Within DFT (PBE), calcium zirconate (CaZrO₃) in P4mm, no. 99 (same cell size and shape as PbZrO₃) is found to have a computed band gap of 3.17 eV.
HfO₈TiZr₂ in I4̄2m, no. 121 (ε_biax = +2% in the (100) plane) was studied in DFT (PBEsol), where its computed band gap equals 3.38 eV.
S₂SnZn in P4mm, no. 99 (pressurized to 2 GPa) was studied in DFT-LDA, where its computed band gap equals 0.00 eV.
Within HSE06@PBE, Al₃B₂GaP₆ in Cm, no. 8 (ε_biax = -1.5% in the (100) plane) is found to have a computed band gap of 1.41 eV.
Re₂SSe₂Te in P3m1, no. 156 was studied in DFT (r2SCAN), where its computed band gap equals 0.00 eV.
Within DFT-LDA, AgCuNi₄Sn₂ in R3̄m, no. 166 ([11̄00] axis strained uniaxially by +1.6%) is found to have a computed band gap of 0.00 eV.
Within DFT (PBEsol), CdPb₃S₆Sn₂ in Cmmm, no. 65 (ε_biax = -1.5% in the (100) plane) is found to have a computed band gap of 0.00 eV.
Ga₂InO₆Sc in P3m1, no. 156 (pressurized to 4 GPa) was studied in GW (G0W0@PBE), where its computed band gap equals 3.55 eV.